Crystal, Symmetry, Case, Theory, Remark, Result
Pb6SeTe5, P-3m1, -1% uniaxial strain along [11-20], GFN1-xTB (tight binding), -, "energy relative to the unstrained structure 0.492 meV/atom; σ (uniaxial, tension positive) -0.539 GPa"
InGaS3 (indium gallium sulfide), R3c, +3% biaxial strain in the (0001) plane, r²SCAN, -, energy relative to the unstrained structure 19.60 meV/atom; average of the two in-plane principal stresses (tension taken as positive) 4.958 GPa
2H β-gallium selenide, -, "-2.25% biaxial strain in the (0001) plane, other dimensions held", PBE+D3(BJ), -, energy relative to the unstrained structure 10.36 meV/atom; average of the two in-plane principal stresses (tension taken as positive) -2.928 GPa
AlNbN2Br2, Pm, "+1% biaxial strain in the (100) plane, other dimensions held", PBE+D3(BJ), -, energy relative to the unstrained structure 3.211 meV/atom; average of the two in-plane principal stresses (tension taken as positive) 3.035 GPa
Ta2NbCrN4 (tantalum niobium chromium nitride), P3m1, -2.25% biaxial strain in the (11-20) plane, SevenNet-0 (machine-learned potential), doubtful: it relaxed to a cell whose proportions differ from the given one's by over 8%, energy relative to the unstrained structure 7.993 meV/atom; average of the two in-plane principal stresses (tension taken as positive) -4.310 GPa
Ga4N3Cl3, -, "ultrathin sheet, +2% uniaxial strain along a shortest lattice vector", PET-OMat-S+D3(BJ) (machine-learned potential), -, energy relative to the unstrained structure 4.114 meV/atom; uniaxial stress (tension positive) 2.417 N/m
HfWN2 (hafnium tungsten nitride), P-6m2, +2.25% shear strain between [0001] and [11-20], MACE-MPA-0 (machine-learned potential), -, energy relative to the unstrained structure 1.393 meV/atom; τ 1.835 GPa
WMoSeTe3, P3m1, -1.6% biaxial strain in the (0001) plane, rev-vdW-DF2, -, energy relative to the unstrained structure 6.806 meV/atom; average of the two in-plane principal stresses (tension taken as positive) -2.831 GPa